| Compound | Space group | Method | Result | lab value |
|---|---|---|---|---|
| tetragonal InI2Br | I4/mmm | r2SCAN+rVV10 | mass density 5.06 g/cc; energy relative to competing phases 155 meV per atom; cohesive energy E_c 2.35 eV atom⁻¹ | - |
| orthorhombic Na4TiSe4 | Pnma | r2SCAN+rVV10 with independent particles and HSE06's gap | ion-clamped dielectric constant within the independent-particle approximation (IPA) 4.78; V_d 8.1; difference in optical absorption threshold between polarizations 0.08 eV; photovoltaic efficiency limit for an absorber thickness of 500 nm 2.9 %; α(589 nm) 0.00 per μm | - |
| PbInBr3 | R-3 | HSE06 hybrid DFT | calculated band gap 3.12 eV | - |
| SrBPO5 | P3121 | r2SCAN+rVV10 | mass density 3.80 g/cc; energy relative to competing phases -27 meV per atom; cohesive energy E_c 6.21 eV atom⁻¹ | density 3.699 g/cm³ (trigonal, X-ray density) |
| Heusler YMgZn2 | - | r2SCAN meta-GGA | calculated band gap 0.00 eV | - |
| rhombohedral MnMoN2 | R3m | r2SCAN meta-GGA | mass density 7.42 g/cc; cohesive energy E_c 5.25 eV atom⁻¹ | - |
| hexagonal GdIrSnH2 | P6_3/mmc | r2SCAN meta-GGA | mass density 10.65 g/cc; energy relative to competing phases 26 meV per atom; cohesive energy E_c 4.45 eV atom⁻¹; electronic DOS g(E_F) 0.40 per eV per atom | - |
| TlInCl2 | R-3m | r2SCAN meta-GGA | ε_∞ (r2SCAN) 4.75 | - |